Computed values

| compound | space group | method | resistivity–mean free path product along the worst axis [×10⁻¹⁶ Ω m²] |
|---|---|---|---|
| monoclinic LaYMo2Si2C | Cm | r²SCAN | 81.6 |
| monoclinic Mg3Pd7 | C2/m | r²SCAN | 22.0 |
| BaIr2Al9 | P6/mmm | r²SCAN | 48.1 |
| hexagonal YZnSi | P63/mmc | r²SCAN | 36.2 |
| monoclinic La2RuZn | P21/m | r²SCAN | 25.8 |
| Y2Pt3Ge | R-3m | r²SCAN | 25.7 |
| Sc2Zn3Al3 | Pm | r²SCAN | 17.3 |
| monoclinic Ca3MgIn3 | C2/m | r²SCAN | 36.0 |